compound  case  functional  remark  result
surface reaction CH₃CH₂CH₂_ads → CH₃CH₂CH_ads + H_ads on tetragonal MoSi₂(110) terminated by both Mo and Si atoms  -  harmonic transition-state theory on RPBE//rev-vdW-DF2  -  log10 kf(200 °C) in s⁻¹ 6.3; log10 kf(300 °C) in s⁻¹ 7.5; log10 kf(400 °C) in s⁻¹ 8.4; log10 of the reverse rate constant in s⁻¹ at 300 °C, per site at unit coverages 7.3
the reaction cyclo[CH(SiH3)CHCHCHCH]* → (Cp)* + SiH3* on Ni/Si-terminated NiSi(010) (axes b < a < c)  -  harmonic transition-state theory on optB88-vdW//rev-vdW-DF2  the same calculation in rev-vdW-DF2 missed its lab check on barriers  log10 kf(200 °C) in s⁻¹ 0.3; log10 kf(300 °C) in s⁻¹ 2.7; log10 kf(400 °C) in s⁻¹ 4.3; log10 of the reaction probability per gas-surface collision at 300 °C 0.0
the reaction Al(CH3)3* → Al(CH3)2* + CH3* on Al/Ni-terminated NiAl(110) precovered with 3.0 Me-amd per nm²  1.64 nm² cell, Me-amd: N,N'-dimethylacetamidinate  harmonic transition-state theory on rev-vdW-DF2  this method missed its lab check on clean surfaces' barriers; the saddle has no imaginary mode on a rigid slab  log10 kf(200 °C) in s⁻¹ -3.1; log10 kf(300 °C) in s⁻¹ -1.1; log10 kf(400 °C) in s⁻¹ 0.4; log10 of the reverse rate constant in s⁻¹ at 300 °C, per site at unit coverages 2.2; log10 of the reactive sticking coefficient at 300 °C, neglecting site blocking by the layer -14.1
Ir(cod)* → Ir(cyclo[CH₂CH₂CHCHCH₂CHCHCH])* + H* on Ir(100)  cod: 1,5-cyclooctadiene  harmonic transition-state theory on r2SCAN+rVV10//rev-vdW-DF2  the same calculation in rev-vdW-DF2 missed its lab check on barriers  log10 kf(200 °C) in s⁻¹ 4.2; log10 kf(300 °C) in s⁻¹ 5.7; log10 kf(400 °C) in s⁻¹ 6.8; log10 of the reverse rate constant in s⁻¹ at 300 °C, per site at unit coverages 2.9
reaction Ru(CH2CHCHCH2)(PhEt)* → Ru(CH2CHCCH2)(PhEt)* + H* on Ru(10-15) precovered with 1.2 PhEt per nm²  1.69 nm² cell, PhEt: ethylbenzene  harmonic transition-state theory on RPBE//rev-vdW-DF2  an adsorbate's ring lies on the surface, and has nearly left its metal; may be too fast, as any rise to the separated fragments isn't counted  log10 kf(200 °C) in s⁻¹ 7.9; log10 kf(300 °C) in s⁻¹ 8.9; log10 kf(400 °C) in s⁻¹ 9.6
CHCO* → CH* + CO* on Rh(100)  -  harmonic transition-state theory on r2SCAN+rVV10//rev-vdW-DF2  the same calculation in rev-vdW-DF2 missed its lab check on barriers  log10 kf(200 °C) in s⁻¹ 10.3; log10 kf(300 °C) in s⁻¹ 10.7; log10 kf(400 °C) in s⁻¹ 11.1; log10 of the reverse rate constant in s⁻¹ at 300 °C, per site at unit coverages -1.6
elementary step SiBrCH₃* + * → SiCH₃* + Br* on Mo(110)  -  harmonic transition-state theory on rev-vdW-DF2  this method missed its lab check on barriers; the saddle is mainly another motion than the bond's breaking  log10 kf(200 °C) in s⁻¹ 11.9; log10 kf(300 °C) in s⁻¹ 12.0; log10 kf(400 °C) in s⁻¹ 12.0; log10 of the reverse rate constant in s⁻¹ at 300 °C, per site at unit coverages -4.4
fragmentation of Si(CH₃)₃(OC(CH₃)(CHC(CH₃)(O))) adsorbed on Ni(111) into the surface species Si(CH₃)₃ and 2,4-pentanedionate  acac: acetylacetonate  harmonic transition-state theory on rev-vdW-DF2  this method missed its lab check on barriers  log10 kf(200 °C) in s⁻¹ 0.5; log10 kf(300 °C) in s⁻¹ 2.6; log10 kf(400 °C) in s⁻¹ 4.0; log10 of the reverse rate constant in s⁻¹ at 300 °C, per site at unit coverages 3.4; log10 of the reaction probability per gas-surface collision at 300 °C -1.4
elimination of the cyclopentadienyl ligand from surface-bound Al(N(CH₃)₂)2(cyclopentadienyl), leaving Al(N(CH₃)₂)2* and cyclopentadienyl* on the Al-terminated (100) face of RuAl  -  harmonic transition-state theory on RPBE//rev-vdW-DF2  an adsorbate's ring lies on the surface, and has nearly left its metal  log10 kf(200 °C) in s⁻¹ 11.2; log10 kf(300 °C) in s⁻¹ 11.8; log10 kf(400 °C) in s⁻¹ 12.2
Br transfer to the surface (MoOBr₂* → MoOBr* + Br*) on the Si-terminated Mo₃Si(110) slab with a preadsorbed O layer of 11.8 atoms nm⁻²  1.35 nm² cell  harmonic transition-state theory on r2SCAN+rVV10//rev-vdW-DF2  the same calculation in rev-vdW-DF2 missed its lab check on clean surfaces' barriers; the surface itself rearranges; the layer rearranges into a higher form than its reference, and a lower one may exist; the layer has a lower arrangement that the search missed; the saddle has no imaginary mode on a rigid slab  log10 kf(200 °C) in s⁻¹ 10.0; log10 kf(300 °C) in s⁻¹ 10.4; log10 kf(400 °C) in s⁻¹ 10.7
dissociation of adsorbed CO into C* and O* on Si-terminated TaSi₂(10-12) precovered with 15.7 Si atoms nm⁻²  1.53 nm² cell  harmonic transition-state theory on optB88-vdW//rev-vdW-DF2  the same calculation in rev-vdW-DF2 missed its lab check on clean surfaces' barriers; an adsorbed state may be short-lived; the layer has a lower arrangement that the search missed; the saddle has no imaginary mode on a rigid slab; the surface itself rearranges; the layer is metastable  log10 kf(200 °C) in s⁻¹ 6.0; log10 kf(300 °C) in s⁻¹ 7.0; log10 kf(400 °C) in s⁻¹ 7.8
elementary step AlH₃Br* → AlH₂Br* + H* on D0₂₃-type ZrAl₃(110) with Al termination  -  harmonic transition-state theory on optB88-vdW//rev-vdW-DF2  the same calculation in rev-vdW-DF2 missed its lab check on barriers  log10 kf(200 °C) in s⁻¹ 12.6; log10 kf(300 °C) in s⁻¹ 12.7; log10 kf(400 °C) in s⁻¹ 12.8; log10 of the reverse rate constant in s⁻¹ at 300 °C, per site at unit coverages 10.1